Simulation summary

We ran PET-OMAD-S (machine-learned potential) on Pb4AsTe2Br [P1] (Cm order) and found that its relative energy vs. C2/m ordering is -0.343 meV atom⁻¹.